Q: What does r2SCAN+rVV10 give for NO adsorbed on amorphous Si3N4 with 4.3 NH2 and 4.3 NH per nm² (coverage 0.86 per nm², intact) (remark: one small patch, and a learned potential made the glass; the surface is metastable, as it has a lower form)?
A: The shortest H···O hydrogen-bond distance (surface N-H donor) is 2.28 Å and the largest change in N-O bond length on adsorption is 0.015 Å.

Task: estimate the r2SCAN+rVV10 result for Pd(acac)2 adsorbed on α-cristobalite SiO2(101) with 4.9 single silanols per nm² (molecular adsorption, coverage 0.61 nm⁻²).
Answer: shortest H···O hydrogen-bond distance (surface O-H donor) 1.75 Å, largest change in C-O bond length on adsorption 0.016 Å and largest change in Pd-O bond length on adsorption 0.012 Å